cesium rubidium calcium chloride CsRbCaCl4, (100)-cut slab, ≈8 Å thick, Ca → Sr substitution at the outermost Ca sites by HSE06 → IP 6.95 eV
(001) BaAu2SiSe4 surface (space group No. 23), thickness t = 4.1 Å by TM → IP 5.38 eV
WMo3Se4Te4 (space group No. 8), atomically thin sheet, 2 ML by r2SCAN+D3(BJ) (remark: doubtful) → hole effective mass (harmonic mean over directions) 1.607 mₑ
HfRhPdSn (space group F-43m), neutral Sn-on-Rh antisite, 32-atom cell by HSE06 → density of electronic states g(E) within roughly 0.4 eV on either side of the Fermi level 0.354 states/eV per atom
tantalum manganese silicide Ta4MnSi (space group No. 124), (101)-oriented surface, thickness t = 7.8 Å by GGA-PBEsol → work function 4.32 eV
Y6RuIn2 intermetallic (space group No. 157), Cd substituting for In, substituted fraction x = 1/6 by r²SCAN → lattice parameter a 8.539 angstrom, unit-cell parameter c 3.960 angstrom, average of the 9 shortest interatomic distances from the doping site 3.285 angstrom, relative change in volume per atom -0.243 %
(111) L12 Pt3Sn surface (space group No. 221), thickness t = 4.6 Å by WC (remark: doubtful: it includes the strain energy of another functional's geometry) → surface energy 1.47 J/m^2
ScHf2Zn9 intermetallic (space group No. 12), (100)-oriented surface, thickness t = 4.2 Å by LDA → work function 3.91 eV